Simulation summary

NbCs2O3F (space group I4mm, No. 107) / vdW-DF2 / theoretical band-gap energy: 1.51 eV